We ran HSE06 (partly with r2SCAN force constants) + T-matrix and Boltzmann transport on a substitutional vanadium impurity at the zinc site in indium gallium zinc oxide (ZnInGaO₄) in R3m, No. 160 (ordered host, defect charge +3, defect density 1E20/cm³, carrier scattering of phonons omitted, direction-averaged) (remark: the same calculation in r2SCAN missed its lab check on dopants that give free carriers; the defect's scattering is probably a little low; the real, disordered material conducts heat much less well) and found that its kL (T = 300 K, boundary scattering length 20 nm) is 4.57 W m⁻¹ K⁻¹, its kL (T = 300 K, boundary scattering length 100 nm) is 7.20 W m⁻¹ K⁻¹ and its kL (T = 300 K, boundary scattering length 1000 nm) is 11.6 W m⁻¹ K⁻¹.
When a substitutional gold impurity at the carbon site in 4H-silicon carbide (4H, hexagonal carbon site, +1 charge state, defect density 1e20 cm⁻³, electron-phonon scattering neglected) is calculated with r2SCAN + T-matrix and Boltzmann transport (remark: this method missed its lab check on dopants that give free carriers; the defect's scattering is probably a little low), the κL (⊥ c, 300 K) is 80.1 W m⁻¹ K⁻¹ and the lattice thermal conductivity along the c axis at 300 K is 76.0 W m⁻¹ K⁻¹.